monoclinic hafnium(IV) oxide (P21/c), F–H defect pair (F_O–H_i), most favourable atomic arrangement for each defect charge | DD-r2SCAN (remark: its two charges lie on unlike sites or axes; not checked against measurements) | E(2-/0) - E_VBM 6.09 eV | d(ET − EV)/dp, 0/-2 level 21 meV/GPa | rate of change with pressure of EC − ET for the (0/-2) level -13 meV/GPa
CH3 on S's site in free-standing monolayer 2H-MoS2 | dielectric-dependent range-separated hybrid r2SCAN (remark: the same atoms are lower as another defect; such values missed their lab check) | E(0/1+) - E_VBM 1.43 eV | E_CBM - E(0/1+) 1.33 eV | (+1/0) transition level referenced to vacuum -5.23 eV | E(1-/0) - E_VBM 2.37 eV | E_CBM - E(1-/0) 0.39 eV | (0/-1) transition level referenced to vacuum -4.29 eV
3C-carborundum, Sn at the C position (Sn_C) | DD-RSH-CAM | E(2+/3+) - E_VBM 0.34 eV | E_CBM - E(2+/3+) 2.10 eV | E(1+/2+) - E_VBM 0.66 eV | E_CBM - E(1+/2+) 1.78 eV | E(0/1+) - E_VBM 1.11 eV | E_CBM - E(0/1+) 1.34 eV
alpha-trisilicon tetranitride, C interstitial defect (C_i) | r2SCAN with HSE06 band edges (remark: a lower state may be missing; the host's gap may be too narrow) | E(1+/2+) - E_VBM 1.45 eV | E_CBM - E(1+/2+) 4.69 eV | E(0/1+) - E_VBM 2.28 eV | E_CBM - E(0/1+) 3.85 eV | E(2-/0) - E_VBM 3.23 eV | E_CBM - E(2-/0) 2.90 eV
Re on Mo's site beside a vacancy of Te in free-standing monolayer 2H-MoTe2 | r2SCAN+rVV10 + spin-orbit coupling (remark: such values missed their lab check) | E(0/1+) - E_VBM 0.10 eV | E_CBM - E(0/1+) 0.93 eV | (+1/0) transition level referenced to vacuum -4.84 eV | E(1-/0) - E_VBM 0.89 eV | E_CBM - E(1-/0) 0.15 eV | (0/-1) transition level referenced to vacuum -4.06 eV
quartz (silicon(IV) oxide) (P3221), interstitial O (O_i), total magnetization (μB): 1 for q = -1, 0 for q = -2, metastable minimum for q = -2 | hybrid DFT (HSE06) | E(2-/1-) - E_VBM 4.74 eV | E_CBM - E(2-/1-) 3.08 eV
S-site substitutional OH in a single layer of GaS in vacuum | r2SCAN+rVV10 (remark: such values missed their lab check) | E(0/1+) - E_VBM 1.70 eV | E_CBM - E(0/1+) 1.10 eV | (+1/0) transition level referenced to vacuum -4.79 eV | E(1-/0) - E_VBM 1.74 eV | E_CBM - E(1-/0) 1.06 eV | (0/-1) transition level referenced to vacuum -4.75 eV
an extra Ca atom in amorphous Si4O5N2, mean over cells' lowest sites | r2SCAN+rVV10 on r2SCAN geometries (remark: not checked against measurements; a learned potential made the glass) | E(0/2+) - E_VBM 2.02 eV
extra Ru atom in organosilicate glass (SiCOH) with CH2 as a quarter of its bridges, cell average, taking the minimum-energy configuration from each cell | DD-PBE0 on r2SCAN geometries (remark: not checked against measurements; the glass is a bond-switching model; this method may prefer other sites) | E(0/1+) - E_VBM 4.80 eV | E(1-/0) - E_VBM 6.04 eV
cubic scandium sesquioxide (Ia-3), H at the O position (H_O) | r2SCAN with HSE06 band edges (remark: the host's gap may be too narrow; the carriers probably lie mostly on the host's atoms; this method missed its lab check) | E(0/1+) - E_VBM 4.91 eV | E_CBM - E(0/1+) 0.78 eV | E(1-/0) - E_VBM 5.21 eV | E_CBM - E(1-/0) 0.49 eV
C-type yttrium sesquioxide, N interstitial defect (N_i) | r2SCAN with HSE06 band edges (remark: a lower state may be missing; a charge may not be stable; the host's gap may be too narrow) | E(1+/2+) - E_VBM 1.84 eV | E_CBM - E(1+/2+) 3.81 eV | E(0/1+) - E_VBM 1.90 eV | E_CBM - E(0/1+) 3.76 eV
adatom of Se on the Se face on free-standing monolayer WSSe (Janus 2H) | r2SCAN+rVV10 + spin-orbit coupling (remark: such values missed their lab check) | E(1-/0) - E_VBM 1.79 eV | E_CBM - E(1-/0) -0.21 eV | (0/-1) transition level referenced to vacuum -3.64 eV
zinc-blende InP (F-43m), Sb on In's site | G0W0 from r2SCAN + r2SCAN+rVV10 relaxation energies (remark: not converged with the cell's size; not checked against measurements) | E(1+/2+) - E_VBM 0.81 eV | E(0/1+) - E_VBM 1.18 eV
wurtzite GaN (P63mc), Pd on Ga's site, net spin 2 μB at charge -1 and 1 μB at charge -2 | DFT (r2SCAN) (remark: one charge would lose its carrier to a band; this method missed its lab check) | E(2-/1-) - E_VBM 2.53 eV | E_CBM - E(2-/1-) -0.17 eV
wurtzite beryllium monoxide (P63mc), Sb at the Be position (Sb_Be) | hybrid DFT (HSE06) (remark: the host's gap may be too narrow) | E(0/1+) - E_VBM 5.90 eV | E_CBM - E(0/1+) 3.67 eV | E(1-/0) - E_VBM 6.46 eV | E_CBM - E(1-/0) 3.11 eV
ordered In0.125Al0.875N (Cm), Nb at the In position (Nb_In), chemically ordered alloy | G0W0 from r2SCAN + r2SCAN relaxation energies (remark: less sure for a partly filled d or f shell; the host's gap may be too narrow; not converged with the cell's size; not checked against measurements) | E(1+/2+) - E_VBM 3.08 eV
interstitial Co in amorphous SiO2, cell average, taking the minimum-energy configuration from each cell | DD-PBE0 on r2SCAN geometries (remark: not checked against measurements; a learned potential made the glass; charge or spin leaves the guest in some cells; this method may prefer other sites) | E(2+/3+) - E_VBM 0.09 eV
Al3 N4 Y1 (Cm), Ga at the Y position (Ga_Y), chemically ordered alloy | hybrid DFT (HSE06) (remark: a charge may not be stable; the carriers may be the host's own; the host's gap may be too narrow) | E(1+/2+) - E_VBM 0.13 eV | E_CBM - E(1+/2+) 3.61 eV
zinc-blende InAs (F-43m), Ir on In's site | hybrid DFT (HSE06) (remark: spin-orbit coupling matters here, and is left out; a less sure level; less sure for a partly filled d or f shell; this method missed its lab check) | E(0/1+) - E_VBM 0.42 eV | E_CBM - E(0/1+) 0.00 eV
vacancy of S beside a vacancy of S across the layer in free-standing monolayer GeS (puckered) | dielectric-dependent range-separated hybrid r2SCAN (remark: an unsure charge correction; such values missed their lab check) | E(2-/1-) - E_VBM 2.81 eV | E_CBM - E(2-/1-) 0.65 eV | (-1/-2) transition level referenced to vacuum -3.33 eV
isolated tungsten adatom on an unsupported 2H-MoSe2 monolayer | rev-vdW-DF2 (remark: the same atoms are lower as another defect; such values missed their lab check) | E(1+/2+) - E_VBM -0.44 eV | E_CBM - E(1+/2+) 1.93 eV | (+2/+1) transition level referenced to vacuum -5.97 eV | E(0/1+) - E_VBM 0.32 eV | E_CBM - E(0/1+) 1.17 eV | (+1/0) transition level referenced to vacuum -5.21 eV
zinc-blende gallium monophosphide, Au at the Ga position (Au_Ga), overall spin moment 2 μB when the defect charge is 0, 1 μB when it is -1 | DD-r2SCAN (remark: the spin is unsure) | E(1-/0) - E_VBM 0.63 eV | E_CBM - E(1-/0) 1.72 eV
alpha-gallium sesquioxide, Si at the O position (Si_O) | G0W0 from r2SCAN + r2SCAN relaxation energies (remark: an unsure finite-size correction; the host's gap may be too narrow; not converged with the cell's size; not checked against measurements) | E(4+/6+) - E_VBM 2.63 eV | E(2+/4+) - E_VBM 3.91 eV
rhombohedral YOF (R-3m), As on F's site | r2SCAN with HSE06 band edges (remark: an unsure finite-size correction; the host's gap may be too narrow) | E(2+/4+) - E_VBM 2.69 eV | E_CBM - E(2+/4+) 3.95 eV